| compound | case | functional | remark | log10 of the forward rate constant from the adsorbed state (s⁻¹) at 250 °C |
|---|---|---|---|---|
| OH-terminated amorphous SiO2 (4.1 OH nm⁻²) | reaction O-[C5H13O2Si]* + Ru(EtCp)(dmpd) → O-Ru(EtCp)* + [C5H13O2Si]dmpd (Ru(EtCp)(dmpd) = (2,4-dimethylpentadienyl)(ethylcyclopentadienyl)ruthenium) at a full inhibitor layer of trimethoxy(propyl)silane (bound by Si(nPr)(OMe)3 + H* → SiC5H13O2* + CH4O; 2.8 per nm²), 1.45 nm² periodic slab, gas held at 10 Pa | transition-state theory on optB88-vdW//r2SCAN+rVV10 | not checked against measurements; a structure isn't fully relaxed; from a constrained structure, not a true saddle; one patch of a glass that a learned potential made; the slab has a lower form; with estimated vibrations | -38.8 |